[r2SCAN ΔSCF on r2SCAN+rVV10 geometries] (101)-oriented α-cristobalite SiO2 with 4.9 × 10¹⁴ surface OCH3 groups/cm², C atom (in C3H9Si; bonded to 3 H and Si; one of 3 alike) of reacted SiMe3(NMe2) (split into C3H9Si (on O) and C3H9N (with CH3 from the slab, with no bond to the surface)), θ = 0.61 nm⁻² (remark: its lab check passed, but had no case like this; other products may be lower): core-level C 1s binding energy (from the vacuum level of the adsorbate-free surface, calibrated to one measured line) = 288.68 eV
[RPBE] F solute at the Σ5(210)[001] STGB in fcc Au, solute coverage of one atom per 0.76 nm² (remark: only its sign in r2SCAN was checked against measurements): Rice-Wang change in the work of separation per solute atom (negative if embrittling) (solute left where the cleavage finds it) = -0.58 eV
[RPBE on r2SCAN geometries] (2×1)-O phase on Mo(110), with half a monolayer of O in threefold hollow sites, one impact of a neutral 50 eV Ar atom, incident at 55° from the normal, on a line that passes 1.28 Å from O 1.1 Å above the top and 1.56 Å from Mo at the top, slab at 0 K, at the moment of the greatest force on the projectile (remark: not checked against measurements; one trajectory, not a mean): potential energy (relative to the slab at rest and the projectile far away) = 12.79 eV
[RPBE//r2SCAN+rVV10] SrF2(111), reaction Sr(CF3COO)* + F* + CF3COOH(g) → Sr(CF3COO)2* + HF(g) at a top Sr atom (originally bonded to 7 F), 1.29 nm² cell (remark: not checked against measurements): reaction energy of the ligand's uptake = 0.45 eV